First-principles data

Calculations on a pair made of a N interstitial defect and a substitutional S dopant (N_i–S_Si) in diamond cubic Si (charge +1, Cs symmetry, local vibrational mode: the 2nd highest of 3) with RPBE at r2SCAN's lattice yield a harmonic vibrational frequency (64-site supercell, single k-point) of 682 cm-1.
With rev-vdW-DF2, we obtain for the band of the umbrella of CH3 bonded to C (2 modes per cell) at the reacting site after the step O-H* + O-Hf(NEtMe)3* → (O)2Hf(NEtMe)2* + HNEtMe (earlier: Hf(NEtMe)4 binds at O-H and loses NEtMe as HNEtMe) on amorphous SiO2 surface with 4.1 OH groups per nm² (cell area 1.5 nm²) (remark: such values missed their lab check in r2SCAN+rVV10; one small patch, and a learned potential made the glass; the product may have lower forms) a harmonic vibrational frequency (intensity-weighted average) of 1354 cm-1.